DFT results

Q: What does r²SCAN give for Cl on O's site next to La on Zr's site in monoclinic ZrO2 in P21/c (charge +2, on the O site with 3 Zr at 2.05 to 2.16 Å)?
A: The Bader charge on a single O atom at 3.1 Å from the defect centre, the higher of 2 distinct values there is -1.14 e, the Bader partial charge q on one zirconium atom lying 3.3 Å from the defect center is 2.65 e, the mean Bader charge on 2 O atoms at 3.3 Å from the defect centre is -1.32 e, the mean Bader charge on 2 O atoms at 3.6 Å from the defect centre is -1.35 e, the Bader partial charge q on one oxygen atom lying 3.7 Å from the defect center is -1.34 e and the Bader partial charge q on one oxygen atom lying 3.8 Å from the defect center is -1.29 e.

Task: estimate the r²SCAN result for Liᵢ-C_O in m-HfO₂ (defect charge -1, O site with CN = 4, host d(O–Hf) = 2.14–2.25 Å).
Answer: Bader partial charge q on one oxygen atom lying 4.2 Å from the defect center -1.30 e and Bader partial charge q on one oxygen atom lying 5.2 Å from the defect center -1.30 e